Calculated properties

We ran r2SCAN+rVV10 on hexagonal NaCdAs (P63mc) and found that its calculated band gap is 0.10 eV.

We ran r2SCAN+DMFT at 600 K with a fixed double counting on orthorhombic Co4Ni4Pd (Cmcm) and found that its magnetic-ion PDOS normalized to the total DOS at the poorer DMFT gap edge (0 when the gap is absent or determined by a wide band) is 0.00 %.